Computed values

| Crystal | Space group | System | Functional | Remark | Result |
|---|---|---|---|---|---|
| BeZn$_3$O$_4$ | No. 121 | at a pressure of 2.5 GPa | HSE06 | - | calculated minimum direct band gap 3.415 eV |
| K3P | P63/mmc | +1.2% biaxial strain in the (0001) plane | vdW-DF-cx | - | calculated minimum direct band gap 0.358 eV |
| MgIn2O4 | Cmcm | - | HSE06 | - | calculated minimum direct band gap 3.143 eV |
| B$_5$P$_2$AsBi$_2$ | No. 5 | - | LC-ωPBE | - | calculated minimum direct band gap 6.287 eV |
| SrIr$_2$P$_2$ | No. 154 | - | r²SCAN | - | calculated minimum direct band gap 0.378 eV |
| RuGa$_2$ | No. 70 | at a pressure of 6 GPa | HSE06 | - | calculated minimum direct band gap 1.598 eV |
| PbCd5Te6 | R3 | - | M05-2X | - | calculated minimum direct band gap 4.114 eV |
| NaAgCdSnS$_4$ | No. 82 | lattice fixed to that of NaAgZnSnS$_4$ | HSE06 | - | calculated minimum direct band gap 2.158 eV |
| ordered Cd$_{0.25}$Hg$_{0.75}$Te | No. 121 | strained +4.5% in shear between [001] and [110] | r²SCAN0 | doubtful | calculated minimum direct band gap 0.891 eV |
| ordered Al$_{0.25}$In$_{0.25}$Ga$_{0.5}$As$_{0.75}$Sb$_{0.25}$ | No. 38 | +1.5% (001) biaxial strain | HISS+SOC | - | calculated minimum direct band gap 0.569 eV; E(ε) − E(0) 4.014 meV/atom; mean biaxial stress (tension positive) 1.652 GPa |
| ordered K$_{0.5}$Li$_{0.5}$CuBr$_2$ | No. 23 | - | HSEsol | - | calculated minimum direct band gap 4.374 eV |
| LaBiGa2O6 | Imm2 | on the lattice of LaBiAl2O6 | RS-DDH+SOC | - | calculated minimum direct band gap 4.121 eV |